First-principles data

RhSbSe in P213
functional: PBE
volume per atom: 20 Å³ per atom

sodium nickel oxide (Na<sub>3</sub>NiO<sub>3</sub>) in P-3m1, #164
functional: r2SCAN
volume per atom: 13 Å³ per atom

Cs2AgCrS4 in I-4
functional: PBE
volume per atom: 31 Å³ per atom

lithium barium niobium oxide (LiBaNbO<sub>4</sub>) in I-4, #82
functional: PBE
volume per atom: 17 Å³ per atom